Calculated properties

| formula | space group | system | method | remark | result |
|---|---|---|---|---|---|
| B35 SnCo | - | - | r2SCAN | - | NN Co–Sn separation 2.63 Å |
| V$_2$ZnSrO$_7$ | #14 | - | r2SCAN | - | vib. free energy (50 K) 70 meV/atom; vib. free energy (100 K) 68 meV/atom; vib. free energy (200 K) 57 meV/atom; vib. free energy (298 K) 39 meV/atom; vib. free energy (600 K) -52 meV/atom; vib. free energy (1000 K) -227 meV/atom |
| ZrHfMg$_2$N$_4$ | #10 | - | r2SCAN | - | mean Mg on-site force constant 125 N/m; mean Hf on-site force constant 316 N/m; mean Zr on-site force constant 317 N/m; mean N on-site force constant 213 N/m |
| IrCuSrO$_6$ | #5 | - | r2SCAN and HSE06 | signs depend on the cell's orientation | d$_{34}$ -10.4 pC/N; d$_{36}$ 0.8 pC/N |
| zirconium trisulfide (ZrS$_3$) | #63 | n-type carriers | HSE06 + SOC | - | highest power factor normalised by the relaxation time at 300 K 6.3 ×10¹⁰ W/(m K² s); highest power factor normalised by the relaxation time at 600 K 14 ×10¹⁰ W/(m K² s); highest power factor normalised by the relaxation time at 900 K 23 ×10¹⁰ W/(m K² s) |
| rock salt rubidium iodide | #225 | n-type carriers | HSE06 + SOC | - | Seebeck coefficient at 900 K and a carrier concentration of 1e+18 cm⁻³ -497 uV/K; Seebeck coefficient at 900 K and a carrier concentration of 1e+19 cm⁻³ -301 uV/K; Seebeck coefficient at 900 K and a carrier concentration of 1e+20 cm⁻³ -128 uV/K |
| InAuNb$_4$ | #65 | - | PBEsol + SOC | - | r.m.s. band velocity at the Fermi level 0.52 ×10⁶ m/s; Allen–Dynes logarithmically averaged phonon energy 17 meV; α²F(ω)/ω-weighted RMS phonon energy 20 meV; λ⟨ω²⟩ 170 meV²; phonon energy at which the cumulative electron-phonon coupling λ(ω) reaches half its total 19 meV; energy of the highest-frequency phonon mode 30 meV |
| MgZn2IrO6 | R3 | - | r2SCAN and HSE06 | - | stiffness matrix element C$_{15}$ -0.8 GPa |
| Cu$_2$La$_2$GeSi | #187 | - | r2SCAN | - | electron–phonon coupling constant λ 0.21; proportion of the total e-ph coupling strength λ carried by the three lowest-lying branches 23 %; SC transition temperature (Tc) 0.00 K; anisotropic T$_c$ 0.00 K; phonon-enhanced Sommerfeld coefficient 4.1 mJ/(K² mol of formula units); DOS at E$_F$ summed over both spin channels 0.24 per eV per atom |
| PdNiSi | #189 | - | r2SCAN + SOC | The undoped crystal's own electrons and holes change the coefficient by 10 μV/K or more up to 10²¹ per cm³ at 300 K, up to 10²¹ at 600 K and up to 10²¹ at 900 K, and the second set's often at heavier doping and lower temperature too. Those values hang on the overlap, and on giving electrons and holes the same relaxation time | intrinsic carrier concentration at 300 K 2.2e+21 cm^-3; intrinsic carrier concentration at 600 K 2.2e+21 cm^-3; intrinsic carrier concentration at 900 K 2.3e+21 cm^-3 |
| MgZnGeO4 | P4122 | at 600 K | r2SCAN | - | κ$_L$,a 7.7 W/(m·K); κ$_L$,b 7.7 W/(m·K); c-axis lattice thermal conductivity 8.4 W/(m·K) |
| C4H14CaN2O7 | P-1 | holes | r2SCAN + SOC | - | highest power factor normalised by the relaxation time at 300 K 12 ×10¹⁰ W/(m K² s); highest power factor normalised by the relaxation time at 600 K 15 ×10¹⁰ W/(m K² s); highest power factor normalised by the relaxation time at 900 K 16 ×10¹⁰ W/(m K² s) |